[HSE06-D3//r²SCAN+rVV10] H2S adsorbed on Si(100)-(2×1), with one Br on each dimer atom, coverage 0.85 per nm², intact (remark: not checked against measurements): adsorption energy (negative if bound) = -0.22 eV
[r²SCAN+rVV10//rev-vdW-DF2] Cl adatom on Ir(111) already carrying 16.5 Si atoms/nm², supercell area of 1.03 nm² (remark: the same calculation in rev-vdW-DF2 missed its lab check on clean surfaces; the layer has a lower arrangement that the search missed; the layer is metastable): adsorption energy E_ads (negative = bound) = -3.91 eV, change in adsorption energy relative to the clean surface (positive = weaker binding) = -0.51 eV
[rev-vdW-DF2] HCOOH adsorbed on the clean RuO2(110) surface, molecular adsorption, coverage 0.85 nm⁻² (remark: the same calculation in r2SCAN+rVV10 missed its lab check; at best metastable, as a reacted form is lower in r2SCAN+rVV10): adsorption energy (negative if bound) = -1.30 eV
[RPBE-D3//r²SCAN+rVV10] SiHMe3 adsorbed on hydroxylated monoclinic HfO2(-111), with 2.3 terminal OH, 2.3 bridging OH and 2.3 H2O per nm², coverage 0.76 per nm², intact (remark: not checked against measurements): adsorption energy (negative if bound) = -0.63 eV